Computed values

| compound | symmetry | case | method | remark | result |
|---|---|---|---|---|---|
| monoclinic hafnium dioxide | No. 14 | (Mg_{Hf}–Ta_{Hf}) defect complex, charge -2, spin 1/2, about C1 symmetry, nucleus: O with 3 Hf at 2.11 to 2.26 Å and 1 Ta at 2.21 Å, 2.21 Å from the atom with the most spin | HSE06 | the sign means little, as η is near 1 | nuclear quadrupole coupling constant of ¹⁷O 1.03 MHz; asymmetry parameter of the electric-field-gradient (EFG) tensor 0.95 |
| alpha-Al2O3 | R-3c | Ga on Al's site next to interstitial O, charge +1, spin 1/2, about C1 symmetry, nucleus: O with 1 O at 1.32 Å and 2 Al at 1.88 to 2.03 Å, 1.32 Å from the atom with the most spin | r2SCAN on HSE06 geometries | - | nuclear quadrupole coupling constant of ¹⁷O -14.6 MHz; Voronoi spin population of the atom 0.258 electrons |